| Compound | Symmetry | Case | Theory | Result |
|---|---|---|---|---|
| C15 Co2Ti | - | - | PBEsol+DMFT | largest lasting magnetic moment of any d shell in the paramagnetic regime 0.223 μB; highest instantaneous on-site magnetic moment of the d electrons 1.634 μB; quasiparticle mass enhancement 1.397 |
| NbMo3 | Cmcm | - | PBEsol+DMFT | largest lasting magnetic moment of any d shell in the paramagnetic regime 0.078 μB; highest instantaneous on-site magnetic moment of the d electrons 1.758 μB; quasiparticle mass enhancement 1.100 |
| TiZn2O4 | Pbam | - | PBEsol+DMFT | largest lasting magnetic moment of any d shell in the paramagnetic regime 0.043 μB; highest instantaneous on-site magnetic moment of the d electrons 1.152 μB |
| Ti3InN | Pm-3m | - | PBEsol+DMFT | largest lasting magnetic moment of any d shell in the paramagnetic regime 0.264 μB; highest instantaneous on-site magnetic moment of the d electrons 1.624 μB; quasiparticle mass enhancement 1.341 |
| Ni2TiP2 | I4/mmm | - | PBEsol+DMFT | largest lasting magnetic moment of any d shell in the paramagnetic regime 0.159 μB; highest instantaneous on-site magnetic moment of the d electrons 1.650 μB; quasiparticle mass enhancement 1.201 |
| MoWOF8 | Cm | - | PBEsol+DMFT | largest lasting magnetic moment of any d shell in the paramagnetic regime 1.722 μB; highest instantaneous on-site magnetic moment of the d electrons 2.058 μB |
| NbSe | P-6m2 | in the unit cell of NbS | PBEsol+DMFT | largest lasting magnetic moment of any d shell in the paramagnetic regime 0.087 μB; highest instantaneous on-site magnetic moment of the d electrons 1.725 μB; quasiparticle mass enhancement 1.108 |
| Ti3C2Ta | P6_3/mmc | - | PBEsol+DMFT | largest lasting magnetic moment of any d shell in the paramagnetic regime 0.089 μB; highest instantaneous on-site magnetic moment of the d electrons 1.534 μB; quasiparticle mass enhancement 1.065 |
| CuBa2O3 | Immm | -0.75% biaxial strain parallel to (001) | PBEsol+DMFT | largest lasting magnetic moment of any d shell in the paramagnetic regime 0.056 μB; highest instantaneous on-site magnetic moment of the d electrons 0.693 μB; quasiparticle mass enhancement 1.216 |
| RbRhS2 | R3m | - | PBEsol+DMFT | largest lasting magnetic moment of any d shell in the paramagnetic regime 0.000 μB; highest instantaneous on-site magnetic moment of the d electrons 1.161 μB |
| MgFeNi2C | P4/mmm | -1.5% uniaxial strain along [100] | PBEsol+DMFT | largest lasting magnetic moment of any d shell in the paramagnetic regime 0.766 μB; highest instantaneous on-site magnetic moment of the d electrons 1.828 μB; quasiparticle mass enhancement 1.919 |
| AgCd2Fe | P4/mmm | +2% biaxial strain parallel to (001) | PBEsol+DMFT | largest lasting magnetic moment of any d shell in the paramagnetic regime 2.263 μB; highest instantaneous on-site magnetic moment of the d electrons 2.508 μB |